Simulation summary

Within B1WC, cubic Zr4Rh4Bi3Sb (P-43m) (remark: doubtful: it includes the strain energy of another functional's geometry) is found to have a ΔH_mix relative to ZrRhSb (F-43m) and ZrRhBi (F-43m) of 1.444 meV per atom.
tetragonal Rb2MnI5Br (I4mm) was studied in PET-OMat-S (machine-learned potential), where its V/N equals 41 Å^3/atom.
Within optB86b-vdW, L12 Mn3Ge (+2% biaxial strain in the (001) plane) is found to have a computed band gap of 0.0 eV. As measured, unstrained Mn3Ge (phase not stated) has a band gap of 0 eV (a metal, no gap).
orthorhombic NbAl2 (Pmmn) was studied in DFT (PBEsol), where its density of states within about 0.2 eV of the Fermi energy equals 0.589 states/eV per atom, its ħω_p (directional average) equals 5.537 eV and its mean ρ0 × λ over crystal directions equals 9.809 10⁻¹⁶ Ω m².
Within DFT (PBEsol), tetragonal SrPd2Ge2 (I4/mmm) is found to have a ρ0 × λ (∥ c) of 11.65 10⁻¹⁶ Ω m².
tetragonal Cs2TeF4Cl2 (I4/mmm) was studied in TPSS (remark: doubtful), where its CBM effective mass equals 1.97 m0.
Within MACE-MPA-0 (machine-learned potential), orthorhombic HgBe3S2Se2 (Pmm2) (-1.6% biaxial strain in the (001) plane) is found to have a V/N of 18 Å^3/atom.
H2Br3 (Fdd2) was studied in DFT-LDA, where its density of states within about 0.2 eV of the Fermi energy equals 0.510 states/eV per atom.